crystal & space group & case & functional & ionization potential [eV] \\
\hline
hexagonal InGaO₃(101̄1) slab & P6₃/mmc & terminated by a half-occupied layer of In, with 2 O beneath, from the bulk band edges & HSE & 6.86 \\
tetragonal LaZnSbO(101) slab & P4/nmm & La-terminated, with ZnO beneath, from the bulk band edges & HSE & 2.89 \\